DFT results

compound & system & functional & result \\
\hline
halite-type Al₀.₈₃Sc₀.₁₇N with lanthanum replacing 8.33% of the host cations & 0 GPa, Al₃₆Sc₈La₄N₄₈ quasirandom supercell, single configuration & r2SCAN+rVV10 & effective coordination number of Al 5.2; mean bond length of Al 2.033 Å; effective coordination number of Sc 5.6; mean bond length of Sc 2.183 Å; effective coordination number of La 5.8; mean bond length of La 2.396 Å \\
Be and Si co-doped wurtzite AlN (8.33% and 8.33% of cation sites, respectively) & 0 GPa, Al₄₀Be₄Si₄N₄₈ quasirandom supercell, single configuration & r2SCAN+rVV10 & effective coordination number of Al 3.9; mean bond length of Al 1.880 Å; effective coordination number of Be 4.0; mean bond length of Be 1.814 Å; effective coordination number of Si 4.0; mean bond length of Si 1.772 Å \\
In and Y co-doped wurtzite AlN (12.5% and 12.5% of cation sites, respectively) & 0 GPa, Al₃₆In₆Y₆N₄₈ quasirandom supercell, single configuration & r2SCAN+rVV10 & effective coordination number of Al 4.0; mean bond length of Al 1.909 Å; effective coordination number of Y 4.0; mean bond length of Y 2.204 Å; effective coordination number of In 4.0; mean bond length of In 2.139 Å \\
halite-type AlN with scandium replacing 37.5% of the host cations & 0 GPa, Al₃₀Sc₁₈N₄₈ quasirandom supercell, single configuration & r2SCAN+rVV10 & effective coordination number of Al 5.9; mean bond length of Al 2.076 Å; effective coordination number of Sc 5.9; mean bond length of Sc 2.165 Å; effective coordination number of N 5.8; mean bond length of N 2.105 Å \\